DFT results

Q: What does HSE12s give for Ba6MgZnO8 in R32 (remark: doubtful: it includes the strain energy of another functional's geometry)?
A: The ΔE_mix vs. R-3c Ba3ZnO4 and R-3c Ba3MgO4 is -0.137 meV/atom.